With r2SCAN meta-GGA, we obtain for triclinic CuScW₂O₈(010) in P1̄ (terminated by half a plane of Cu over O, from the bulk band edges) an electron affinity χ of 4.58 eV.

Calculations on trigonal ordered AgGa₀.₅Al₀.₅O₂(112̄0) in P3̄m1 (terminated by Ag₂GaAlO₄ over Ag₂GaAlO₄, from the bulk band edges) with HSE06 hybrid DFT yield an electron affinity χ of 3.60 eV.

Calculations on rhombohedral ordered Mg₀.₅Hg₀.₅Se(011̄8) in R3m (terminated by MgSe (out of MgHgSe₂) over MgHgSe₂, from the bulk band edges) with r²SCAN+rVV10 yield an electron affinity χ of 5.35 eV.

With r²SCAN+U, we obtain for orthorhombic CrAsO₄(010) in Pnma (terminated by half a plane of Cr over O, from the bulk band edges) an electron affinity χ of 3.58 eV.

Calculations on the (110) surface of Ba2CuGe2O7 in P-421m (ending in GeO over 2 O, from the bulk band edges) with HSE06 hybrid DFT yield an electron affinity χ of 3.26 eV.

With r2SCAN meta-GGA, we obtain for monoclinic WO₃(001) in P2₁/c (terminated by O over WO₂, from the bulk band edges) an electron affinity χ of 6.08 eV.

With HSE06 hybrid DFT, we obtain for hexagonal BaSn₃O₄(213̄0) in P6̄2c (terminated by Sn over Sn, SnO₂ (out of Sn₂O₂) and 2 O, from the bulk band edges) an electron affinity χ of 2.75 eV.

With HSE06 hybrid DFT, we obtain for the (001) surface of LaNb3O9 in P21/m (ending in 2 O over La, from the bulk band edges) an electron affinity χ of 3.28 eV.

With HSE06 hybrid DFT, we obtain for triclinic AgMnPO₄(010) in P1̄ (terminated by Ag over O (out of AgO), Ag (out of AgO) and PO, from the bulk band edges) an electron affinity χ of 2.92 eV.

Calculations on the (110) surface of AgCoF5 in C2/c (ending in half a plane of F over F and 2 Ag, from the bulk band edges) with HSE06 hybrid DFT yield an electron affinity χ of 6.94 eV.

Calculations on triclinic FeVO₄·H₂O(010) in P1̄ (terminated by H (out of OH) over O, H, O (out of OH) and Fe, from the bulk band edges) with HSE06 hybrid DFT yield an electron affinity χ of 4.10 eV.

Calculations on monoclinic TlIn₃S₅(100) in C2/m (terminated by TlS over In, from the bulk band edges) with HSE06 hybrid DFT yield an electron affinity χ of 3.96 eV.

With r2SCAN meta-GGA, we obtain for trigonal Sr₃MgTa₂O₉(0001) in P3̄m1 (terminated by half a plane of Mg over SrO₃, from the bulk band edges) an electron affinity χ of 0.42 eV.

With HSE06 hybrid DFT, we obtain for orthorhombic Mn₃SiO₄F₂(100) in Pnma (terminated by 2 F over MnO, from the bulk band edges) an electron affinity χ of 2.58 eV.

Calculations on triclinic AgCu₃In₄Te₈(2̄11) in P1 (terminated by half a plane of Te over 2 Te, from the bulk band edges) with r²SCAN+rVV10 yield an electron affinity χ of 4.45 eV.

With HSE06 hybrid DFT, we obtain for the (110) surface of MnSb2O4 in P42/mbc (ending in O over Sb and O, from the bulk band edges) an electron affinity χ of 3.56 eV.

With r2SCAN meta-GGA, we obtain for rhombohedral SrGe₇P₁₂(101̄1) in R3̄ (terminated by Sr over Ge, from the bulk band edges) an electron affinity χ of 2.52 eV.

With r2SCAN meta-GGA, we obtain for trirutile Li₂TiF₆(001) (terminated by LiF₂ over TiF₂, from the bulk band edges) an electron affinity χ of 3.67 eV.

With HSE06 hybrid DFT, we obtain for the (311) surface of Sr8N4S in F-43m (ending in half a plane of Sr over N, 2 Sr, Sr and Sr, from the bulk band edges) an electron affinity χ of 1.37 eV.

With r2SCAN meta-GGA, we obtain for monoclinic IrSbP(100) in P2₁/c (terminated by Sb over Ir, from the bulk band edges) an electron affinity χ of 3.95 eV.

With r2SCAN meta-GGA, we obtain for CaGeO₃ wollastonite(010) (terminated by Ge over CaO, from the bulk band edges) an electron affinity χ of 1.89 eV.

With HSE06 hybrid DFT, we obtain for monoclinic Sn₃GeO₅(101) in P2₁ (terminated by Sn over Sn and 2 O, from the bulk band edges) an electron affinity χ of 2.95 eV.

Calculations on monoclinic BiAlS₃(001) in P2₁/c (terminated by Bi over S and S, from the bulk band edges) with r²SCAN+rVV10 yield an electron affinity χ of 2.74 eV.

Calculations on the (100) surface of SrSeO3 in Pnma (ending in O over Se, from the bulk band edges) with r2SCAN meta-GGA yield an electron affinity χ of 1.48 eV.